Simulation summary

Formula, Space group, Theory, Remark, Magnetization M [μB per atom], experiment
ZnAl4As2Se4, C222, r2SCAN+rVV10, -, 0.00, -
SiAs (silicon arsenide), P6₃/mmc, r²SCAN, -, 0.00, -
BaCo₂P₂, I4/mmm, r²SCAN, the magnetic order is undecided, 0.21, -
Ba2Gd3Bi3TeO13, C2/m, r²SCAN, the magnetic order is undecided, 0.00, -
SmBN2, R-3c, r²SCAN, 4f moments left out, 0.00, -
Ta3Ga, P4/nmm, r²SCAN, -, 0.00, -
Ag₆Mo₂O₉, R3̄m, r²SCAN, -, 0.00, -
ZnO (zinc oxide), Pm3̄n, r²SCAN, -, 0.00, "ZnO (P63mc): saturation moment per atom = 0.0045 μB (298 K, defect-induced magnetism, 480 nm thick film, maximum versus thickness; bulk is diamagnetic, SQUID magnetometry)"
Cu₇Se₄, P3̄m1, r²SCAN, -, 0.00, -
AgSbO₃ (silver antimonate), C2/m, SCAN, -, 0.00, -
KSr₂VO₅, I4/mcm, GGA-PBEsol, -, 0.00, -
Y₈RhSe₇, Cmmm, r²SCAN, -, 0.00, -
Ra₃Ga₃NbSi₂O₁₄, P321, r²SCAN, -, 0.00, -
CsPt₂CuSi, I4̄m2, r²SCAN, -, 0.00, -
Sc₂Mg₂Ag, I4/mmm, r2SCAN+rVV10, -, 0.00, -
Cu10MnPd(PO4)4, P1, r²SCAN, -, 0.00, -